Crystal & Case & Method & Remark & Vertical EA [eV] & Adiabatic electron affinity (AEA) [eV] & Vertical electron detachment energy of the anion [eV] \\
\hline
gaseous OsOF4 & name: tetrafluorooxoosmium & ωB97M-V//ωB97X-D3(BJ) & not checked against measurements & 2.67 & 3.48 & 4.17 \\